First-principles data

formula & system & functional & remark & d(O–H) [angstrom] & d(O–Si) [angstrom] & oxygen–ruthenium bond distance to the adsorbate [angstrom] \\
\hline
α-cristobalite SiO$_{2}$(101) slab with single (Q3) silanols at a coverage of 4.9 nm⁻² & surface O atom (bonded to H and Si, and to Ru of the adsorbate; level with the adsorbate-free surface's top heavy atom) beside the adsorbed product of the step O-H* + Ru(EtCp)(dmpd) → O-Ru(EtCp)* + Hdmpd (dmpd = 2,4-dimethylpentadienyl), coverage 0.61 per nm² & r2SCAN+rVV10 & the product may have lower forms & 0.96 & 1.66 & 2.31 \\